formula  symmetry  case  functional  remark  isotropic ²⁹Si hyperfine coupling a [MHz]  axial ²⁹Si hyperfine coupling b (A∥ = a + 2b) [MHz]
diamond cubic Si  Fd-3m  Sn on Si's site next to interstitial Si, charge +1, spin 1/2, about Cs symmetry, nucleus: Si with 6 Si at 2.43 to 2.77 Å and 1 Sn at 2.68 Å, part of the defect and with the most spin  DD-PBE0 on HSE06 geometries  this charge is never the stable one; the isotropic part lacks core polarization  -57.8  -24.7